- Mg2Co3O8 in P63mc, at 600 K: r²SCAN+U frequency at 50% cumulative lattice thermal conductivity for 100 nm grains 115 1/cm, frequency at 90% cumulative lattice thermal conductivity for 100 nm grains 226 1/cm
- monoclinic Cu2HfTe3 in C2/m, absolute temperature 300 K: r²SCAN frequency at 50% cumulative lattice thermal conductivity for 100 nm grains 38 1/cm, frequency at 90% cumulative lattice thermal conductivity for 100 nm grains 73 1/cm
- SmMnO3 in Pnma, at 600 K: r²SCAN+U frequency at 50% cumulative lattice thermal conductivity for 100 nm grains 75 1/cm, frequency at 90% cumulative lattice thermal conductivity for 100 nm grains 422 1/cm
- monoclinic Ca3IrO6 in P21/c, absolute temperature 600 K: r²SCAN frequency at 50% cumulative lattice thermal conductivity for 100 nm grains 69 1/cm, frequency at 90% cumulative lattice thermal conductivity for 100 nm grains 255 1/cm
- rhombohedral CuGaTeSe in R3m, absolute temperature 300 K: r²SCAN+rVV10 frequency at 50% cumulative lattice thermal conductivity for 100 nm grains 53 1/cm, frequency at 90% cumulative lattice thermal conductivity for 100 nm grains 94 1/cm
- V2MoF8 in C2/m, at 600 K: r²SCAN+U frequency at 50% cumulative lattice thermal conductivity for 100 nm grains 70 1/cm, frequency at 90% cumulative lattice thermal conductivity for 100 nm grains 269 1/cm
- BiGeSbO6 in P312, at 300 K: r²SCAN frequency at 50% cumulative lattice thermal conductivity for 100 nm grains 101 1/cm, frequency at 90% cumulative lattice thermal conductivity for 100 nm grains 350 1/cm
- tetragonal Sr2RhO4 in I41/acd, absolute temperature 600 K: r²SCAN frequency at 50% cumulative lattice thermal conductivity for 100 nm grains 69 1/cm, frequency at 90% cumulative lattice thermal conductivity for 100 nm grains 323 1/cm
- triclinic MgFeP2O7 in P-1, absolute temperature 300 K: r²SCAN+U frequency at 50% cumulative lattice thermal conductivity for 100 nm grains 82 1/cm, frequency at 90% cumulative lattice thermal conductivity for 100 nm grains 264 1/cm
- ZnIn4P4S in R3m, at 300 K: r²SCAN+rVV10 frequency at 50% cumulative lattice thermal conductivity for 100 nm grains 59 1/cm, frequency at 90% cumulative lattice thermal conductivity for 100 nm grains 112 1/cm
- trigonal EuCrTeO6 in P-31c, absolute temperature 600 K: r²SCAN frequency at 50% cumulative lattice thermal conductivity for 100 nm grains 80 1/cm, frequency at 90% cumulative lattice thermal conductivity for 100 nm grains 313 1/cm
- cubic Ba4AgSb3O12 in Im-3m, absolute temperature 300 K: r²SCAN frequency at 50% cumulative lattice thermal conductivity for 100 nm grains 90 1/cm, frequency at 90% cumulative lattice thermal conductivity for 100 nm grains 305 1/cm
- hexagonal KZnAs in P63/mmc, absolute temperature 600 K: r²SCAN+rVV10 frequency at 50% cumulative lattice thermal conductivity for 100 nm grains 74 1/cm, frequency at 90% cumulative lattice thermal conductivity for 100 nm grains 158 1/cm
- rhombohedral Mg2GaSbO6 in R3, absolute temperature 300 K: r²SCAN frequency at 50% cumulative lattice thermal conductivity for 100 nm grains 107 1/cm, frequency at 90% cumulative lattice thermal conductivity for 100 nm grains 210 1/cm
- monoclinic Sn2Te5 in C2/m, absolute temperature 300 K: r²SCAN+rVV10 frequency at 50% cumulative lattice thermal conductivity for 100 nm grains 35 1/cm, frequency at 90% cumulative lattice thermal conductivity for 100 nm grains 89 1/cm
- tetragonal ThFeAsN in P4/nmm, absolute temperature 300 K: r²SCAN frequency at 50% cumulative lattice thermal conductivity for 100 nm grains 84 1/cm, frequency at 90% cumulative lattice thermal conductivity for 100 nm grains 423 1/cm
- monoclinic Zn2V3O8 in C2/m, absolute temperature 300 K: r²SCAN+U frequency at 50% cumulative lattice thermal conductivity for 100 nm grains 79 1/cm, frequency at 90% cumulative lattice thermal conductivity for 100 nm grains 294 1/cm
- monoclinic Sr2PbZrO6 in P21/c, absolute temperature 300 K: r²SCAN frequency at 50% cumulative lattice thermal conductivity for 100 nm grains 67 1/cm, frequency at 90% cumulative lattice thermal conductivity for 100 nm grains 265 1/cm
- tetragonal Zn3BeSe4 in I-42m, absolute temperature 600 K: r²SCAN frequency at 50% cumulative lattice thermal conductivity for 100 nm grains 57 1/cm, frequency at 90% cumulative lattice thermal conductivity for 100 nm grains 120 1/cm
- high-temperature clinoenstatite (MgSiO3), absolute temperature 600 K: r²SCAN frequency at 50% cumulative lattice thermal conductivity for 100 nm grains 123 1/cm, frequency at 90% cumulative lattice thermal conductivity for 100 nm grains 467 1/cm
- rhombohedral Zn2GaCr3Te8 in R-3m, absolute temperature 600 K: r²SCAN+rVV10 frequency at 50% cumulative lattice thermal conductivity for 100 nm grains 41 1/cm, frequency at 90% cumulative lattice thermal conductivity for 100 nm grains 90 1/cm
- BaLaSi4N7 in P63mc, at 300 K: r²SCAN frequency at 50% cumulative lattice thermal conductivity for 100 nm grains 76 1/cm, frequency at 90% cumulative lattice thermal conductivity for 100 nm grains 429 1/cm
- rhombohedral NiSi(BO3)2 in R-3, absolute temperature 600 K: r²SCAN+U frequency at 50% cumulative lattice thermal conductivity for 100 nm grains 156 1/cm, frequency at 90% cumulative lattice thermal conductivity for 100 nm grains 442 1/cm
- monoclinic LaAlTe2 in Pm, absolute temperature 600 K: r²SCAN+rVV10 frequency at 50% cumulative lattice thermal conductivity for 100 nm grains 59 1/cm, frequency at 90% cumulative lattice thermal conductivity for 100 nm grains 112 1/cm